Calculated properties

- wurtz-stannite Cu2FeSiS4, spin-parallel state: GGA-PBEsol net magnetic moment 0.50 μB/atom